Crystal; Space group; Case; Method; Result
In3NPSb; Cm; neutral Sb vacancy (site 1 of 2), 36-atom cell; r²SCAN+D3(BJ); density of states within about 0.4 eV of the Fermi energy 0.096 states/eV per atom
Nb5Te4; I4/m; nickel substituting for niobium (NiNb) (7-fold site), 1 out of 15; PBEsol; density of states within about 0.4 eV of the Fermi energy 0.562 states/eV per atom
La2CrFeB8; Amm2; -; TPSS; "density of states within about 0.4 eV of the Fermi energy 0.251 states/eV per atom; spin polarization ratio near the Fermi energy 34.41 %; highest spin magnetic moment among all atomic sites 1.691 μB"
Hf4Mn; I4/m; neutral C interstitial, 25-atom cell; MS0; density of states within about 0.4 eV of the Fermi energy 0.846 states/eV per atom
MgY2Rh3; P-3m1; -; HSE06; density of states within about 0.4 eV of the Fermi energy 0.259 states/eV per atom
SrCaPt8B2; P-31m; -; r²SCAN+D3(BJ); density of states within about 0.4 eV of the Fermi energy 0.469 states/eV per atom
Hf4Nb2Al3C3; C2/c; neutral C vacancy (site 2 of 2), 24-atom cell; AM05; density of states within about 0.4 eV of the Fermi energy 0.509 states/eV per atom
HfPd5Al; P4/mmm; -; optB88-vdW; "density of states within about 0.4 eV of the Fermi energy 0.205 states/eV per atom; Hill-averaged shear modulus GH 65.52 GPa; polycrystalline Young's modulus (Hill) 172.5 GPa; elastic stiffness constant C11 226.4 GPa; elastic stiffness constant C12 124.6 GPa; elastic stiffness constant C13 121.8 GPa"
A15 V3Pt; Pm-3n; W substituting for V, 1 in 24; PBEsol; density of states within about 0.4 eV of the Fermi energy 1.228 states/eV per atom
L10 VIr; P4/mmm; Ga substituting for Ir, 12.5% Ga; BEEF-vdW; density of states within about 0.4 eV of the Fermi energy 0.954 states/eV per atom
La2AuCu4Si3; C222; antimony substituting for silicon (SbSi) (4-fold site), 1 out of 9; vdW-DF3-opt2; density of states within about 0.4 eV of the Fermi energy 0.428 states/eV per atom
Zr3FeN; Cmcm; Co substituting for Fe, 1 in 6; HSE06; "density of states within about 0.4 eV of the Fermi energy 0.416 states/eV per atom; spin polarization ratio near the Fermi energy -8.67 %; M_tot per cell 9.107 μB"